Relaxed structures from a DFT study of one Ar atom in amorphous Hf2Si2O5N2

They can include metastable forms, forms that only their symmetry keeps from distorting, and reference structures, such as a clean host or a free molecule. Many lattices were held, and may come from another functional. Learned potentials proposed many of the starting structures, and made any amorphous part.

A cell of the film with one added Ar (1 Ar, 20 Hf, 20 N, 50 O and 20 Si atoms), relaxed in r2SCAN+rVV10:
111
Lattice="10.8604 -0.0117 -0.0561 -0.0153 11.3344 -0.1012 -0.0542 -0.1021 10.9051" pbc="T T T"
Hf 2.628 6.982 -0.04
Hf 5.582 2.896 0.107
O 7.474 9.767 0.136
Si 5.948 10.595 0.128
O 3.461 3.314 0.24
N 9.388 4.725 0.199
Hf 9.419 10.941 0.438
O 7.535 6.918 0.531
O 1.016 5.896 0.664
Hf 10.495 3.133 0.843
Si 0.049 7.2 1.002
Hf 5.55 5.988 1.09
Si 8.59 5.759 1.22
O 9.952 1.227 1.467
O 7.114 2.582 1.518
O 1.222 8.267 1.461
O 1.383 2.44 1.729
N 5.712 10.43 1.796
O 4.37 1.328 1.897
O 3.579 6.488 1.867
N 5.084 4.133 2.033
N 9.702 6.802 2.059
O 9.138 9.842 2.101
O 7.482 5.092 2.244
Hf 7.205 9.178 2.247
Hf 3.257 2.979 2.264
Si 6.607 3.674 2.582
O 3.18 10.232 2.593
Si 4.452 11.232 2.574
O 10.238 3.626 2.802
O 6.122 7.44 2.765
O 0.584 10.732 3.149
Hf 0.604 1.374 3.338
Hf 1.733 9.059 3.255
O 2.642 4.505 3.412
Si 3.11 6.021 3.389
Si 9.787 7.174 3.721
O 2.618 1.537 3.875
O 1.945 7.041 3.885
O 8.234 7.85 3.946
O 7.319 10.288 3.916
Hf 9.501 10.229 4.132
O 6.558 3.403 4.184
O 4.778 0.253 4.313
Si 10.294 4.188 4.328
Si 6.752 7.162 4.259
N 10.725 8.476 4.292
N 9.897 0.912 4.513
O 4.324 6.341 4.461
N 10.27 5.839 4.629
O 7.151 5.737 4.81
O 0.742 3.274 4.927
O 3.417 8.831 5.069
N 8.997 3.535 5.231
Si 3.53 1.081 5.266
Si 7.425 4.226 5.322
O 5.923 8.064 5.359
Si 8.98 1.846 5.518
O 7.423 1.405 5.576
Si 4.359 7.537 5.591
Hf 6.459 11.083 5.708
O 2.49 11.227 5.724
O 3.282 2.708 5.894
Hf 0.825 6.951 5.883
O 8.566 10.218 5.992
Si 1.847 3.58 6.135
N 2.037 5.265 6.288
Si 2.763 9.722 6.392
O 4.833 1.066 6.49
Ar 8.415 7.344 6.685
N 1.434 8.738 6.787
N 6.941 4.093 6.924
O 9.593 1.518 7.101
N 3.999 7.019 7.15
Hf 5.27 2.898 7.371
N 4.053 9.879 7.466
N 1.262 2.925 7.609
Si 3.056 5.698 7.604
O 0.04 6.721 7.825
Hf 8.95 10.809 7.79
N 6.91 0.052 7.901
O 3.985 4.346 7.88
Si 10.602 2.464 8.054
O 0.252 10.694 8.108
O 9.581 3.743 8.343
Si 7.874 4.09 8.381
O 6.493 8.102 8.668
Hf 0.469 8.572 8.652
O 9.2 9.09 8.733
Hf 4.57 8.296 8.828
Hf 4.308 0.05 8.935
O 8.211 5.628 8.9
O 4.357 2.201 9.011
N 7.006 2.76 9.083
N 2.253 5.58 9.181
Si 7.146 1.065 9.264
O 10.799 1.538 9.416
Hf 2.583 3.455 9.351
Si 0.848 0.175 9.496
O 2.396 0.53 9.476
Hf 10.694 5.391 9.529
Hf 8.081 7.532 9.576
O 2.244 8.361 9.598
O 8.601 0.475 9.818
N 4.654 9.873 10.115
O 0.776 3.666 10.257
N 10.238 7.36 10.294
N 5.997 0.719 10.45
O 5.872 4.682 10.504
O 4.533 6.989 10.514
O 0.293 10.535 10.599

A cell of the film with one added Ar (1 Ar, 20 Hf, 20 N, 50 O and 20 Si atoms), relaxed in r2SCAN+rVV10:
111
Lattice="10.8604 -0.0117 -0.0561 -0.0153 11.3344 -0.1012 -0.0542 -0.1021 10.9051" pbc="T T T"
Hf 2.623 6.997 -0.028
Hf 5.588 2.922 0.122
O 7.512 9.816 0.101
Si 5.957 10.615 0.101
N 9.358 4.787 0.21
O 3.435 3.239 0.27
Hf 9.461 10.929 0.369
O 7.524 6.971 0.544
O 0.99 5.924 0.676
Ar 2.263 0.234 0.791
Hf 10.47 3.205 0.926
Si 0.04 7.242 1.02
Hf 5.556 6.018 1.114
Si 8.582 5.82 1.249
O 10.088 1.204 1.391
O 7.159 2.641 1.529
O 1.226 8.298 1.485
N 5.709 10.399 1.759
O 1.333 2.682 1.92
O 3.595 6.492 1.898
N 5.096 4.147 2.02
O 4.491 1.366 2.078
N 9.691 6.863 2.097
O 9.173 9.881 2.077
Hf 7.234 9.183 2.216
Hf 3.292 2.987 2.325
O 7.465 5.157 2.268
Si 6.622 3.72 2.593
Si 4.528 11.21 2.649
O 3.28 10.175 2.735
O 10.063 3.703 2.835
O 6.207 7.465 2.843
O 0.616 10.725 3.196
Hf 1.77 9.04 3.313
Hf 0.595 1.369 3.37
Si 3.159 6.028 3.435
O 2.764 4.494 3.52
Si 9.811 7.197 3.775
O 2.61 1.498 3.904
O 1.948 7.008 3.894
O 7.298 10.3 3.863
O 8.307 7.937 4.067
Hf 9.492 10.216 4.13
O 6.556 3.511 4.202
N 10.768 8.492 4.344
O 4.806 0.22 4.39
Si 10.245 4.204 4.367
Si 6.831 7.238 4.354
N 9.854 0.917 4.499
O 4.384 6.37 4.484
N 10.257 5.852 4.676
O 0.726 3.293 4.897
O 7.265 5.835 4.955
O 3.412 8.781 5.065
Si 3.509 1.061 5.304
N 8.975 3.535 5.291
Si 7.427 4.278 5.369
O 5.959 8.119 5.431
Si 8.914 1.834 5.516
O 7.359 1.381 5.561
Si 4.401 7.544 5.633
Hf 6.405 11.03 5.709
O 2.494 11.181 5.748
O 3.261 2.702 5.902
Hf 0.828 6.954 5.917
O 8.453 10.202 5.955
Si 1.834 3.596 6.117
N 2.038 5.276 6.294
Si 2.823 9.682 6.402
O 4.787 1.057 6.54
N 6.901 4.082 6.947
N 1.529 8.683 6.86
O 9.525 1.509 7.09
N 4.034 6.975 7.172
N 4.231 9.808 7.336
Hf 5.233 2.896 7.397
N 1.227 2.966 7.589
Si 3.046 5.692 7.621
O -0.041 6.723 7.814
O 0.091 10.637 7.819
Hf 8.848 10.736 7.76
N 6.822 0.074 7.934
O 3.947 4.329 7.913
Si 10.572 2.449 8.006
O 9.556 3.707 8.378
Si 7.861 4.086 8.375
O 9.127 8.947 8.53
O 6.509 8.037 8.586
Hf 0.428 8.564 8.643
Hf 4.421 0.021 8.785
O 8.247 5.645 8.816
Hf 4.605 8.266 8.81
O 2.382 0.243 8.981
O 4.303 2.172 9.026
N 6.986 2.786 9.117
Si 0.818 0.072 9.162
N 2.229 5.577 9.198
Si 7.146 1.094 9.283
O 0.025 1.478 9.353
Hf 2.54 3.458 9.374
Hf 10.657 5.395 9.544
Hf 8.076 7.499 9.538
O 2.228 8.351 9.613
O 8.619 0.489 9.778
N 4.704 9.886 10.039
O 0.168 10.37 10.229
O 0.728 3.646 10.286
N 10.214 7.393 10.31
N 6.014 0.756 10.484
O 5.849 4.721 10.511
O 4.533 7.022 10.541

A cell of the film with one added Ar (1 Ar, 20 Hf, 20 N, 50 O and 20 Si atoms), relaxed in r2SCAN+rVV10:
111
Lattice="10.8604 -0.0117 -0.0561 -0.0153 11.3344 -0.1012 -0.0542 -0.1021 10.9051" pbc="T T T"
Hf 2.644 6.637 -0.057
N 9.367 4.678 0.058
O 7.218 9.45 0.068
Si 5.861 10.436 0.107
O 3.437 3.461 0.182
O 10.71 1.036 0.308
O 7.536 6.8 0.429
Ar 10.015 9.612 0.48
O 1.029 5.519 0.764
Si 0.082 6.893 0.916
Hf 10.744 3.443 0.974
Hf 5.64 5.913 1.049
Hf 8.734 0.868 1.112
Si 8.615 5.704 1.123
O 1.324 7.946 1.311
O 7.215 2.318 1.451
O 4.288 1.249 1.756
O 1.504 2.531 1.826
N 5.807 10.52 1.806
N 5.227 3.957 1.867
O 3.71 6.37 1.903
N 9.669 6.838 1.988
O 7.56 4.94 2.14
Hf 7.216 9.208 2.242
O 9.79 2.019 2.257
Hf 3.362 2.984 2.274
O 8.685 10.718 2.34
Si 6.718 3.534 2.472
Si 4.468 11.216 2.542
O 3.262 10.132 2.58
O 10.458 4.389 2.687
O 6.264 7.398 2.818
O 0.618 10.665 2.852
Hf 1.731 8.963 3.007
Hf 0.75 1.259 3.286
O 2.899 4.466 3.524
Si 3.254 6.013 3.459
Si 9.846 7.188 3.683
O 2.732 1.542 3.851
O 2.071 7.059 3.868
O 8.366 7.884 4.037
O 6.571 3.374 4.071
O 7.098 9.95 4.087
O 4.813 0.257 4.242
N -0.033 8.532 4.163
Hf 9.569 10.24 4.168
Si 10.374 4.347 4.271
Si 6.878 7.196 4.347
N 10.239 0.809 4.631
O 4.417 6.363 4.554
N 10.295 5.963 4.75
O 0.791 3.354 4.772
O 7.309 5.727 4.786
O 7.579 1.225 5.033
N 9.041 3.507 4.95
Si 3.611 1.073 5.238
Si 7.472 4.18 5.197
Si 9.069 1.815 5.256
O 3.555 8.837 5.313
O 6.047 7.922 5.561
Hf 6.541 11.096 5.63
Si 4.452 7.502 5.741
O 2.565 11.242 5.712
Hf 0.911 7.011 5.846
O 3.297 2.684 5.907
Si 1.855 3.597 6.024
O 8.77 10.248 6.006
N 2.092 5.272 6.222
O 4.964 1.094 6.359
Si 2.727 9.769 6.479
N 6.935 3.928 6.772
N 1.29 8.902 6.812
O 9.35 1.624 6.874
Hf 5.213 2.856 7.327
N 3.926 7.004 7.269
N 1.153 2.946 7.439
Si 3.008 5.623 7.627
O 0.033 6.623 7.673
N 7.107 0.042 7.775
Si 10.49 2.409 7.783
N 3.799 10.006 7.771
Hf 9.047 10.873 7.834
O 3.949 4.284 7.916
O 9.466 3.658 8.231
Si 7.786 4.05 8.272
O 9.231 8.982 8.549
O 10.633 1.006 8.636
O 6.381 8.079 8.622
O 8.121 5.634 8.684
Hf 0.51 8.418 8.705
Hf 4.433 8.296 8.947
O 4.264 2.073 8.97
N 6.859 2.712 8.996
N 2.103 5.386 9.132
Si 7.045 0.996 9.173
Hf 2.474 3.252 9.276
Hf 10.639 5.223 9.255
Hf 3.862 0.009 9.366
Hf 8.005 7.561 9.463
O 0.713 10.271 9.492
O 2.32 8.016 9.58
O 8.451 0.572 9.934
O 2.142 1.077 9.886
Si 0.642 0.479 9.981
O 0.579 3.354 9.997
N 10.358 7.074 10.175
N 5.854 0.554 10.316
O 5.929 4.617 10.429
N 4.361 9.769 10.402
O 4.534 6.812 10.493
Hf 5.422 2.774 10.842

A cell of the film with one added Ar (1 Ar, 20 Hf, 20 N, 50 O and 20 Si atoms), relaxed in r2SCAN+rVV10:
111
Lattice="10.8604 -0.0117 -0.0561 -0.0153 11.3344 -0.1012 -0.0542 -0.1021 10.9051" pbc="T T T"
O 7.037 9.243 0.036
Hf 5.55 2.825 0.109
Si 5.847 10.484 0.058
O 3.423 3.292 0.226
N 9.419 4.702 0.275
O 7.526 6.774 0.534
Hf 10.514 3.033 0.803
O 1.047 6.099 0.765
Si -0.013 7.306 1.036
Hf 5.581 5.965 1.088
Si 8.592 5.726 1.282
Hf 0.031 10.531 1.391
O 7.108 2.555 1.537
O 10.343 1.097 1.6
O 0.896 8.58 1.648
N 5.691 10.417 1.749
O 4.32 1.294 1.83
O 1.382 2.667 1.801
O 3.616 6.47 1.835
N 5.09 4.109 2.039
N 9.652 6.837 2.103
Hf 7.195 9.156 2.182
O 9.162 9.781 2.189
Hf 3.288 2.993 2.27
O 7.509 5.045 2.318
Si 4.435 11.21 2.532
Si 6.607 3.648 2.602
O 3.163 10.187 2.577
O 10.16 3.52 2.84
O 6.236 7.435 2.835
O 0.7 10.81 3.229
Hf 0.554 1.603 3.445
Si 3.141 6.007 3.357
O 2.679 4.497 3.454
Hf 1.843 9.04 3.54
O 1.94 7.021 3.796
Si 9.804 7.206 3.766
O 2.606 1.549 3.851
O 7.236 10.262 3.902
O 8.312 7.927 4.136
O 6.527 3.443 4.219
Hf 9.366 10.191 4.228
O 4.745 0.252 4.275
Si 10.22 4.188 4.332
N 9.793 0.873 4.449
O 4.333 6.342 4.448
Si 6.841 7.215 4.352
N 10.756 8.501 4.359
N 10.274 5.834 4.629
O 0.693 3.267 4.917
O 7.259 5.793 4.902
O 3.404 8.761 5.045
Si 3.492 1.069 5.243
N 8.966 3.519 5.267
Si 7.414 4.249 5.35
O 5.935 8.062 5.418
Si 8.939 1.812 5.517
Si 4.387 7.499 5.606
O 2.483 11.138 5.636
O 7.376 1.396 5.664
Hf 6.374 11.04 5.7
O 3.171 2.655 5.912
Hf 0.796 6.916 5.924
O 8.423 10.242 6.015
Si 1.787 3.572 6.151
N 2.022 5.255 6.248
Si 2.81 9.692 6.408
O 4.784 1.071 6.462
N 1.466 8.731 6.817
N 6.896 4.133 6.932
O 9.725 1.444 6.989
N 3.964 6.98 7.143
N 4.241 9.805 7.275
Hf 5.264 2.902 7.387
N 1.152 3.015 7.621
Si 3.034 5.655 7.573
O 10.8 6.662 7.716
Hf 8.85 10.785 7.828
N 6.748 0.007 7.935
O 3.937 4.297 7.864
Si 10.538 2.398 8.087
O 9.49 3.659 8.411
Si 7.806 4.122 8.391
O 6.472 7.954 8.415
O 9.07 8.875 8.419
O 0.075 10.579 8.356
Hf 0.373 8.487 8.62
Hf 4.5 0.027 8.731
O 2.49 0.451 8.771
Hf 4.611 8.269 8.766
O 8.25 5.646 8.902
O 4.343 2.162 9.037
N 6.803 2.853 9.051
N 2.239 5.521 9.134
O 8.733 1.092 9.222
Si 7.138 1.174 9.179
Hf 2.53 3.394 9.317
Si 1.066 0.168 9.393
O 0.212 1.572 9.509
Hf 10.533 5.37 9.567
Hf 7.948 7.595 9.591
O 2.133 8.258 9.631
N 4.512 9.903 10.006
O 0.752 3.77 10.317
N 10.156 7.423 10.316
N 6.14 0.635 10.444
O 5.805 4.642 10.526
O 4.602 6.997 10.475
Ar 9.002 10.574 10.638
Hf 2.633 6.739 10.743
O 1.09 10.764 10.715

A cell of the film (20 Hf, 20 N, 50 O and 20 Si atoms), relaxed in r2SCAN+rVV10:
110
Lattice="10.8604 -0.0117 -0.0561 -0.0153 11.3344 -0.1012 -0.0542 -0.1021 10.9051" pbc="T T T"
O 7.21 9.396 0.053
Si 5.871 10.465 0.077
Hf 5.593 2.801 0.226
O 3.447 3.301 0.226
N 9.453 4.759 0.301
O 1.082 6.207 0.622
O 7.573 6.847 0.612
Hf 10.526 3.063 0.721
Si 0.021 7.385 1.036
Hf 5.644 5.949 1.085
Hf 10.522 10.574 1.138
Si 8.64 5.768 1.343
O 10.165 1.149 1.462
O 0.78 8.737 1.598
O 1.356 2.555 1.712
O 7.113 2.555 1.697
O 3.672 6.444 1.713
N 5.588 10.332 1.744
O 4.363 1.331 1.841
N 5.09 4.115 2.08
N 9.745 6.841 2.148
Hf 7.115 9.143 2.195
O 9.016 9.834 2.163
Hf 3.238 2.996 2.25
O 7.535 5.073 2.363
Si 4.396 11.23 2.52
O 3.096 10.26 2.565
Si 6.595 3.692 2.709
O 10.177 3.541 2.806
O 6.228 7.388 2.858
O 0.521 10.86 2.989
Si 3.075 6.059 3.213
O 2.538 4.566 3.279
Hf 0.466 1.591 3.378
Hf 1.728 9.139 3.447
O 1.899 7.131 3.521
O 2.504 1.464 3.74
Si 9.852 7.246 3.811
O 7.159 10.283 3.909
O 8.316 7.954 4.118
O 4.7 0.268 4.262
O 6.469 3.594 4.335
Si 10.214 4.218 4.306
Hf 9.257 10.214 4.259
O 4.233 6.342 4.351
Si 6.851 7.242 4.373
N 10.729 8.587 4.43
N 9.761 0.878 4.557
N 10.308 5.866 4.677
O 0.644 3.273 4.887
O 3.319 8.723 5.032
O 7.275 5.883 5.058
Si 3.402 1.066 5.187
N 8.942 3.559 5.238
O 5.871 8.104 5.35
Si 7.425 4.329 5.461
Si 4.345 7.471 5.52
O 7.26 1.485 5.649
Si 8.85 1.866 5.55
O 2.42 11.096 5.578
O 3.04 2.621 5.706
Hf 6.272 11.078 5.729
Si 1.768 3.551 6.093
Hf 0.805 6.911 6.074
O 8.259 10.276 6.061
N 2.049 5.235 6.24
O 4.656 1.08 6.448
Si 2.804 9.676 6.38
N 1.521 8.704 6.917
O 9.475 1.585 7.14
N 7.021 4.133 7.076
N 4.091 6.901 7.078
N 4.226 9.862 7.267
Hf 5.63 2.647 7.483
Si 3.247 5.494 7.469
N 1.183 2.936 7.573
O 4.095 4.067 7.627
N 6.631 0.324 7.947
O 0.01 6.731 7.909
Hf 8.912 10.798 7.856
O 0.149 10.782 7.95
Si 10.535 2.515 8.051
O 9.592 3.819 8.423
O 6.624 8.143 8.387
Si 7.899 4.167 8.545
O 9.207 8.975 8.502
Hf 4.732 8.252 8.678
Hf 0.47 8.643 8.731
Hf 4.463 0.051 8.804
N 2.522 5.388 9.05
O 8.273 5.726 9.011
O 2.42 0.692 9.126
O 4.506 2.178 9.109
Si 0.887 0.259 9.279
N 7.157 2.755 9.256
Hf 2.662 3.293 9.252
Si 7.218 1.044 9.422
O 10.796 1.592 9.433
Hf 10.572 5.456 9.628
Hf 8.019 7.705 9.679
O 2.216 8.181 9.659
O 8.622 0.293 9.756
N 4.595 9.843 9.966
O 0.812 3.779 10.255
O 0.604 10.46 10.325
O 4.766 7.01 10.408
N 10.122 7.515 10.361
O 5.879 4.595 10.548
N 6.045 0.636 10.56
Hf 2.789 6.615 10.633

A cell of the film with one added Ar (1 Ar, 20 Hf, 20 N, 50 O and 20 Si atoms), relaxed in r2SCAN+rVV10:
111
Lattice="11.4538 0.45 -0.1206 0.4542 11.0337 -0.2322 -0.1188 -0.2239 11.1051" pbc="T T T"
O 1.944 6.813 -0.155
O 10.371 7.395 -0.234
O 4.328 9.927 -0.202
N 7.446 10.045 -0.135
Hf 5.355 0.267 -0.047
Si 10.39 0.793 -0.01
N 7.722 6.605 -0.022
N 4.568 7.009 0.221
Si 7.655 4.916 0.459
Hf 3.09 8.382 0.662
O 9.491 1.874 0.821
Hf 10.852 3.923 0.811
Si 6.157 6.849 0.813
Hf 2.29 0.939 0.853
O 0.674 8.612 0.999
O 0.245 0.211 1.085
O 4.207 1.368 1.287
O 2.971 4.311 1.326
O 8.844 4.322 1.404
O 11.58 5.566 1.393
N 6.298 5.237 1.453
Si 7.334 9.493 1.466
Hf 11.242 7.449 1.831
O 6.553 8.108 1.775
N 2.771 10.262 1.844
O 6.239 10.654 1.871
O 6.667 2.595 2.126
O 8.762 9.533 2.172
O 1.786 2.233 2.572
Hf 0.756 9.986 2.579
Hf 8.619 2.326 2.652
Si 2.812 3.571 2.732
O 1.649 7.052 2.74
O 10.551 3.521 2.944
O 4.134 8.434 2.987
Hf 5.5 1.241 3.197
Hf 6.044 4.322 3.224
O 4.306 3.098 3.26
O 10.962 9.097 3.275
Si 3.57 9.982 3.289
N 10.463 0.87 3.579
O 7.626 0.849 3.701
O 10.845 6.493 3.816
O 5.008 5.913 3.854
Hf 9.377 10.289 3.945
N 8.018 3.86 4.066
N 2.123 4.406 4.069
Hf 0.263 1.915 4.165
N 4.095 0.107 4.293
Si 4.502 7.391 4.265
Hf 9.771 4.879 4.395
N 2.156 9.996 4.384
Hf 1.402 6.33 4.517
O 8.17 8.979 4.787
O 5.678 8.134 5.04
O 5.959 2.653 5.138
N 3.077 7.41 5.188
O 1.967 2.208 5.593
N 10.647 3.36 5.556
Si 2.433 3.824 5.618
Si 2.294 8.829 5.702
Si 6.972 8.678 5.805
Hf 2.979 0.402 5.945
O 0.818 8.046 5.979
O 10.313 10.221 5.972
Hf 7.912 3.07 6.138
O 8.702 5.322 6.088
O 3.905 3.905 6.272
O 8.031 1.131 6.526
Si 5.079 2.845 6.513
O 1.632 5.009 6.46
O 6.53 10.051 6.51
O 10.001 7.533 6.67
Si 10.905 8.866 6.714
O 4.433 1.397 6.943
O 7.408 7.511 6.863
N 2.914 9.832 6.916
Si 8.723 6.603 7.126
Si 10.819 3.463 7.255
N 6.298 3.112 7.654
O 11.196 4.927 7.793
Hf 6.286 0.532 7.933
Hf 9.547 0.531 7.873
N 9.263 3.066 7.868
O 0.554 2.046 8.004
Si 1.161 5.231 8.084
Ar 4.579 7.044 8.092
O 11.093 9.538 8.187
O 0.798 6.75 8.417
N 8.778 5.87 8.657
N 8.459 10.958 8.678
O 5.379 10.514 8.826
Hf 3.419 9.956 8.933
Si 8.879 4.187 9.131
O 2.215 4.586 9.075
O 8.726 8.341 9.262
Si 6.035 3.238 9.409
N 10.718 1.062 9.558
Si 0.731 1.457 9.559
N 2.199 0.644 9.803
O 5.84 1.645 9.818
O 4.773 4.094 9.875
Si 8.6 9.822 9.909
Si 8.816 6.906 10.036
Hf 0.341 7.879 10.004
O 2.074 8.878 9.972
N 7.494 3.79 10.081
O 10.09 4.247 10.188
O 10.052 10.099 10.7
Hf 3.26 5.101 10.769
O 0.833 2.325 10.998

A cell of the film with one added Ar (1 Ar, 20 Hf, 20 N, 50 O and 20 Si atoms), relaxed in r2SCAN+rVV10:
111
Lattice="11.4538 0.45 -0.1206 0.4542 11.0337 -0.2322 -0.1188 -0.2239 11.1051" pbc="T T T"
O 10.394 7.393 -0.215
O 4.299 10.007 -0.153
O 1.919 6.789 -0.114
N 7.472 10.133 -0.106
Hf 5.36 0.329 -0.019
Si 10.415 0.793 0.003
N 7.736 6.608 -0.019
N 4.553 7.024 0.115
Si 7.651 4.919 0.45
Si 6.133 6.858 0.728
Hf 3.084 8.385 0.668
O 9.524 1.887 0.826
Hf 10.849 3.905 0.813
Hf 2.312 0.914 0.864
O 0.722 8.616 1.005
O 0.264 0.2 1.101
O 4.202 1.422 1.303
O 2.991 4.317 1.334
O 8.83 4.321 1.404
N 6.261 5.247 1.404
O 11.607 5.531 1.408
Si 7.296 9.536 1.466
O 6.462 8.163 1.651
Hf 11.35 7.42 1.839
N 2.779 10.252 1.877
O 6.206 10.689 1.883
O 6.677 2.599 2.117
O 8.67 9.524 2.264
O 1.812 2.222 2.587
Hf 0.771 9.977 2.602
Hf 8.626 2.336 2.659
Si 2.836 3.561 2.732
O 1.735 7.061 2.761
O 10.563 3.52 2.951
O 4.162 8.436 3.013
Hf 5.511 1.264 3.234
Hf 6.065 4.334 3.194
O 10.94 9.079 3.239
O 4.339 3.114 3.267
Si 3.587 9.976 3.315
Ar 8.164 6.839 3.395
N 10.483 0.866 3.588
O 7.634 0.869 3.708
O 5.029 5.913 3.85
O 10.983 6.451 3.86
Hf 9.396 10.334 3.965
N 8.042 3.827 4.083
N 2.161 4.385 4.08
Hf 0.286 1.916 4.168
N 4.107 0.11 4.314
Si 4.553 7.396 4.283
Hf 9.803 4.882 4.407
N 2.176 9.978 4.414
Hf 1.491 6.313 4.545
O 5.797 8.12 4.97
O 8.205 9.164 4.98
O 5.97 2.623 5.142
N 3.157 7.415 5.245
O 1.984 2.192 5.61
N 10.672 3.352 5.561
Si 2.457 3.803 5.628
Si 2.334 8.819 5.735
Si 6.963 8.721 5.884
Hf 3.004 0.393 5.974
O 0.862 8.021 5.999
O 10.421 10.258 5.976
Hf 7.93 3.057 6.135
O 8.727 5.322 6.105
O 3.927 3.9 6.276
O 8.038 1.111 6.531
Si 5.097 2.84 6.517
O 1.659 4.999 6.466
O 6.387 10.039 6.586
O 10.004 7.558 6.661
Si 10.942 8.871 6.717
O 7.412 7.516 6.896
N 2.944 9.823 6.949
O 4.442 1.407 6.974
Si 8.739 6.612 7.134
Si 10.835 3.461 7.257
N 6.322 3.117 7.647
O 11.204 4.932 7.781
Hf 9.571 0.531 7.874
N 9.279 3.063 7.869
Hf 6.297 0.54 7.96
O 0.57 2.055 8.02
Si 1.17 5.226 8.083
O 11.106 9.521 8.204
O 0.813 6.743 8.428
N 8.812 5.884 8.666
N 8.479 10.946 8.669
O 5.394 10.534 8.882
Hf 3.44 9.975 8.962
Si 8.898 4.196 9.126
O 2.213 4.572 9.079
O 8.719 8.352 9.304
Si 6.048 3.26 9.393
N 10.735 1.054 9.566
Si 0.741 1.463 9.572
N 2.209 0.656 9.809
O 5.859 1.669 9.815
O 4.776 4.101 9.851
Si 8.614 9.842 9.929
Hf 0.352 7.872 10.012
O 2.105 8.849 9.971
N 7.505 3.806 10.067
Si 8.841 6.911 10.052
O 10.105 4.245 10.189
O 10.069 10.101 10.721
Hf 3.257 5.09 10.76
O 0.841 2.317 11.018

A cell of the film with one added Ar (1 Ar, 20 Hf, 20 N, 50 O and 20 Si atoms), relaxed in r2SCAN+rVV10:
111
Lattice="11.173 -0.1768 -0.0694 -0.1798 10.9036 -0.0753 -0.0705 -0.0753 11.4822" pbc="T T T"
Si 7.152 10.193 -0.091
O 7.722 0.861 0.136
O 3.361 8.667 0.3
O 4.85 4.996 0.463
O 9.626 6.122 0.478
N 5.771 7.522 0.604
Hf 9.824 8.256 0.709
O 0.695 4.63 0.938
O 4.183 0.242 1.006
N 6.609 3.288 1.05
Hf 3.812 6.682 1.117
O 10.353 10.126 1.125
Si 7.467 1.903 1.401
O 6.926 9.835 1.543
O 1.417 1.402 1.751
Si 6.721 8.198 1.805
O 8.958 2.138 2.04
O 0.073 7.582 2.039
O 8.276 7.695 2.041
Si 0.405 0.182 2.197
O 3.186 4.924 2.184
Hf 1.868 3.456 2.287
Hf 10.51 5.444 2.327
Hf 5.044 3.93 2.45
O 3.644 2.404 2.501
O 6.564 1.289 2.622
Hf 3.228 0.44 2.745
O 5.802 5.72 2.905
N 3.22 7.545 2.926
N 1.297 10.073 2.925
O 8.75 5.158 3.055
N 11.04 3.552 3.169
Si 9.971 2.258 3.271
O 10.768 0.766 3.386
N 6.219 8.259 3.449
Hf 1.349 8.036 3.609
N 4.328 9.986 3.666
Hf 6.377 10.617 3.671
Hf 7.409 6.375 3.822
Si 4.507 8.23 3.754
O 2.18 3.654 4.327
O 5.41 3.601 4.401
N 0.122 6.374 4.546
O 8.299 -0.114 4.591
O 10.743 8.741 4.622
O 9.365 2.328 4.789
N 2.682 0.855 4.87
Hf 0.613 10.703 4.985
Hf 0.123 4.282 5.347
O 8.762 7.035 5.281
Si 2.314 2.4 5.375
Si 10.344 7.381 5.426
O 4.331 7.882 5.36
O 1.972 9.204 5.403
O 5.711 0.733 5.538
Si 9.024 0.894 5.627
Hf 3.785 10.136 5.66
Si 5.662 4.395 5.751
N 6.757 5.72 5.78
O 0.78 2.426 5.926
N 10.38 0.122 6.262
O 4.329 5.328 6.32
O 3.25 2.935 6.583
O 1.705 5.117 6.607
O 7.979 1.452 6.72
Si 6.356 1.557 6.83
O 5.453 9.354 6.826
N 10.152 4.708 6.945
N 5.898 3.237 6.999
Si 3.135 4.472 7.028
Hf 5.533 7.284 6.978
Hf 8.411 5.953 7.17
N 10.314 7.431 7.207
O 3.538 0.01 7.579
Si 10.709 0.358 7.89
Hf 0.59 6.177 7.95
O 7.532 7.794 7.894
O 1.104 0.215 8.345
O 6.042 0.855 8.26
O 10.454 1.871 8.307
O 7.937 4.078 8.331
O 6.093 5.721 8.406
Si 6.296 4.069 8.452
O 1.882 7.556 8.529
O 3.28 4.537 8.622
Hf 4.949 10.079 8.611
O 9.618 10.265 8.698
Hf 9.93 3.615 8.78
Si 2.606 0.443 8.86
O 4.919 7.917 8.853
Hf 9.342 8.374 8.881
O 3.085 1.925 9.274
O 8.971 6.253 9.409
N 0.401 4.938 9.564
Si 3.618 3.384 9.741
N 5.394 3.503 9.835
N 2.99 10.175 9.882
Hf 6.386 7.448 10.194
Hf 1.787 8.199 10.337
O 10.889 8.172 10.403
O 9.139 3.784 10.644
N 5.601 9.834 10.597
Si 8.772 5.321 10.761
N 8.059 8.774 10.765
O 7.115 5.418 10.899
Ar 10.841 1.469 11.002
O 2.566 3.727 10.956
Si 1.386 4.949 10.97
N 2.175 6.422 11.233
Si 6.032 4.176 11.289
Si 3.999 9.975 11.277
